DFT (PBEsol) gives a neutral Mg-on-Hf antisite in MgY2HfO6 in R3 (40-atom cell, from the pure elements) an E_f of 7.61 eV.